DFT results

* Hf4IrSi (P4/mcc): r2SCAN meta-GGA electronic density of states N(EF) with SO coupling 1.11 per eV per atom, cohesive energy with SOC 6.57 eV/atom
* cascandite (CaHO9ScSi3): r2SCAN meta-GGA pressure coefficient of the band gap dE_g/dP 38.2 meV/GPa, computed volumetric deformation potential of the energy gap -3.18 eV, computed aV (lowest direct gap) -3.61 eV, B 83.4 GPa
* Cd5SeS4 (R3m): r²SCAN+rVV10 splitting of the top two valence bands 0.00 eV
* LiMnP2S6 (C2): r²SCAN+rVV10 shifted to the HSE06 gap computed optical absorption onset relative to Eg 0.20 eV, E_onset (direct absorption, α = 10/μm) 1.91 eV, linear absorption coefficient (direct transitions, 589 nm) 17 per μm, η_max of an ideal 0.5 μm thick solar cell (direct transitions only) 16.5 %
* Fe3SnTa2 (P6_3/mmc): r2SCAN meta-GGA number of 5p electrons per tin atom in filled states 3.2, normalized first moment of the occupied Sn 5p projected density of states about EF -4.14 eV
* Mg2RhZr (P4mm): r2SCAN meta-GGA ε2^inter(3 eV) 17, ε2^inter(5 eV) 7.2
* Ir2RhZr (P4/mmm): r2SCAN meta-GGA (remark: metallic, and in good metals electrons carry most of the heat) B/G 1.78, longitudinal elastic wave velocity (vl) 5.49 km/s, shear-wave speed cs 3.11 km/s, average sound velocity 3.46 km/s, characteristic Debye temperature Θ 415 K, amorphous limit of the lattice thermal conductivity 1.1 W/mK
* Na5CuF8 (Cmmm): r²SCAN shifted to the HSE06 gap index of refraction along a at a wavelength of 589 nm 1.42, refractive index nb at 589 nm 1.42, nc(589 nm) 1.44